DFT results

[DFT (PBEsol)] Y4Ag3AuTe2 (space group Imm2): average bond length from Au to its 3 closest atoms = 2.629 Å